Calculated properties

According to r²SCAN+U+rVV10 shifted to the HSE06 gap, RbKFe2Cl8 in C2/m, monoclinic has a photon energy hν at the 1 per micron onset of direct absorption of 3.81 eV, a theoretical excess of the optical onset over the energy gap of 0.15 eV, a photon energy hν at the 10 per micron onset of direct absorption of 3.91 eV, an α_direct at λ = 589 nm of 0.00 per μm and a theoretical maximum power conversion efficiency of a 0.5 μm thick solar cell from direct absorption of 0.3 %.
At the DFT-r2SCAN level, Na2In2ZrS6 in C2/m shows an electron effective mass m* of 0.63 m_0.
According to DFT-r2SCAN, Hf3GeP2 in Immm, orthorhombic has a mean Bader charge on hafnium atoms of 1.75 e, a mean Bader charge on germanium atoms of -1.63 e and a mean Bader charge on phosphorus atoms of -1.80 e.
At the DFT-r2SCAN level, La2Pd3Si5 in Ibam shows a theoretical band gap of 0.00 eV.
According to r²SCAN+rVV10, YAuSnSeS2 in Cmcm has a number of electrons in occupied 4p states per Se atom of 4.6, an occupied Se 4p band centre relative to the VBM of -3.28 eV, a number of electrons in occupied 3p states per S atom of 4.8 and an occupied S 3p band centre relative to the VBM of -3.05 eV.
According to DFT-r2SCAN, Ba2UN3 in Cmme, orthorhombic has a formation energy of -1.18 eV per atom.
According to DFT-r2SCAN, RbNp(SO4)2 in P2_1/c, monoclinic has a hull distance of 0.0 meV/atom, a cohesive energy of the solid of 5.01 eV per atom, a density of 4.94 g/cc and a DFT+SOC formation energy of -2.177 eV per atom.
According to DFT-r2SCAN, TaNbMoRh in P4mm, tetragonal has a ρλ along the worst axis of 10.6 ×10⁻¹⁶ Ω m².